Calculated properties

Task: estimate the HSE06 hybrid DFT result for missing O atom with H added, near the boundary of amorphous HfO2 on amorphous InGaZnO4 (1.1 Å into the amorphous HfO2 from interface 1) (remark: one site in one model; the defect moves or rebonds away from this site; a lower state of another sort isn't counted; a lower structure may be missing; the passivant doesn't stay bonded at the defect; includes a wider rearrangement of the stack; not checked against measurements).
Answer: hydrogen binding energy with respect to interstitial H 5.6 Å into amorphous HfO2 (positive = bound), Fermi level at the valence-band maximum of amorphous InGaZnO4 0.18 eV, energy to release H to an interstitial site 5.6 Å into amorphous HfO2, Fermi level at mid-gap of amorphous InGaZnO4 0.18 eV and Eb(H) referenced to H interstitial 5.6 Å inside a-HfO2, bound > 0, EF = EC of a-InGaZnO4 0.18 eV